DFT results

crystal; space group; system; functional; result; observed
TaVNi6; Cmmm; +3% uniaxial strain along [100], other dimensions held; r²SCAN; min. optical phonon freq. at Γ (imag. as negative) 107.1 cm⁻¹; -
CaInLiS3; C2/m; -; r²SCAN; "min. optical phonon freq. at Γ (imag. as negative) 77.21 cm⁻¹; average high-frequency dielectric constant 5.901; n∞ (orientational average) 2.429"; -
wurtzite CdS; P63mc; -; r²SCAN; min. optical phonon freq. at Γ (imag. as negative) 42.29 cm⁻¹; -
silica; P21/c; -; PBEsol; "min. optical phonon freq. at Γ (imag. as negative) 17.94 cm⁻¹; average high-frequency dielectric constant 2.275; n∞ (orientational average) 1.508"; "SiO2 (amorphous): refractive index 1.46 (glass); SiO2 (α-quartz, P3121): electronic permittivity 2.4"